formula & space group & theory & result \\
\hline
Bi1 Li3 S3 & R3c & DFT-PBEsol & unit-cell edge length a 10.78 Å; lattice parameter c 8.052 Å; mass per unit volume 4.010 g/cm3; mean NN distance 2.427 Å; shortest S–X distance (X in the first shell) 2.402 Å; first-shell S bond distance (max.) 2.577 Å \\
Au1 O6 Sb1 Zr2 & P4/mmm & DFT-PBE & mass per unit volume 7.125 g/cm3; mean NN distance 2.215 Å; unit-cell edge length a 4.071 Å; lattice parameter c 8.399 Å; Au-site bond length averaged over the 20 nearest neighbours 3.282 Å \\